crystal, symmetry, system, theory, mean outward NN displacement Δr around the defect [Å], largest host-atom relaxation distance [Å]
rhombohedral BiSbTe3, R3m, "neutral antimony vacancy (V_Sb), supercell size: 35 atoms", PBE+D3(BJ), -0.045, 0.131